First-principles data

r2SCAN predicts that Gd2SeCl4 (C2/c) has an energy separation to the next conduction band of the same spin of 0.00 eV, a hole effective mass m_p* of 1.5 m_0, a density-of-states mass m_d* for holes of 5.8 m_0, an effective density of states in the valence band at 300 K of 3.5e+20 per cm³ and a separation of the two highest valence bands in the VBM spin channel of 0.14 eV.

r2SCAN gives Gd4B4O11F2 (C2/c) an energy separation to the next conduction band of the same spin of 0.00 eV, a hole effective mass m_p* of 5.4 m_0, a density-of-states mass m_d* for holes of 8.2 m_0, an effective density of states in the valence band at 300 K of 5.9e+20 per cm³ and a separation of the two highest valence bands in the VBM spin channel of 0.00 eV.

r²SCAN+U gives KSrFeF6 (P312) an energy separation to the next conduction band of the same spin of 0.00 eV, a density-of-states mass m_d* for holes of 40 m_0, an effective density of states in the valence band at 300 K of 6.4e+21 per cm³ and a separation of the two highest valence bands in the VBM spin channel of 0.00 eV.

r²SCAN+rVV10 predicts that CeIBrF (R3m) has an energy separation to the next conduction band of the same spin of 0.00 eV, a density-of-states mass m_d* for holes of 37 m_0, an effective density of states in the valence band at 300 K of 5.5e+21 per cm³ and a separation of the two highest valence bands in the VBM spin channel of 0.00 eV.

r²SCAN+U gives Li2CeYF8 (I-4) an energy separation to the next conduction band of the same spin of 0.01 eV, an opposite-spin CB edge relative to the overall CB minimum of 0.87 eV, a density-of-states mass m_d* for holes of 39 m_0 and an effective density of states in the valence band at 300 K of 6.2e+21 per cm³.

r²SCAN+U gives Fe(BF4)F (C2/c) an energy separation to the next conduction band of the same spin of 0.04 eV, a density-of-states mass m_d* for holes of 32 m_0, an effective density of states in the valence band at 300 K of 4.6e+21 per cm³ and a separation of the two highest valence bands in the VBM spin channel of 1.67 eV.

r2SCAN predicts that Gd(OH)2Cl (P21/m) has an energy separation to the next conduction band of the same spin of 0.00 eV, a hole effective mass m_p* of 2.2 m_0, a density-of-states mass m_d* for holes of 3.2 m_0, an effective density of states in the valence band at 300 K of 1.5e+20 per cm³ and a separation of the two highest valence bands in the VBM spin channel of 0.00 eV.

r2SCAN predicts that Gd2GeB2O8 (Pbcn) has an energy separation to the next conduction band of the same spin of 0.00 eV, a hole effective mass m_p* of 9.7 m_0, a density-of-states mass m_d* for holes of 17 m_0, an effective density of states in the valence band at 300 K of 1.7e+21 per cm³ and a separation of the two highest valence bands in the VBM spin channel of 0.00 eV.